Calculated properties

Compound & Case & Theory & Remark & Length of the O–Si bond [Å] & O(surface)-Si(adsorbate) bond distance [Å] \\
\hline
non-crystalline SiO$_2$ carrying 4.1 OH per nm² of surface & surface O atom (bonded to Si, and to Si of the adsorbate; 0.4 Å below the adsorbate-free surface's top heavy atom) beside the adsorbed product of the step O-Si(nPr)Cl2* + H2O → O-Si(nPr)Cl(OH)* + HCl (earlier: Si(nPr)Cl3 binds at O-H and loses Cl as HCl), surface coverage 0.69 nm⁻² & r2SCAN+rVV10 & one small patch, and a learned potential made the glass; the surface is metastable, as it has a lower form; the product may have lower forms & 1.61 & 1.62 \\